DFT results

InGaZnO4 in the amorphous state, O atom (bonded to 1 In and 3 Zn; 3.30 Å from the defect) at interstitial H (charge -1; as a hydroxyl; nearest metals Zn at 2.4 Å, Zn at 2.6 Å, In at 2.8 Å, In at 2.8 Å and In at 2.9 Å) | r2SCAN (remark: not checked against measurements; a learned potential made the glass; it may ionize in a larger cell; metals trap two of the electrons, and in HSE06 such forms are almost never as stable as charge +1; without the cell's charged background, about 0.2 eV higher per unit of positive charge; with the core hole its sign may differ) | initial-state O 1s binding-energy shift (relative to its element's mean in the defect-free film): -0.01 eV | initial-state O 1s binding-energy shift (relative to the same atom without the defect): -0.21 eV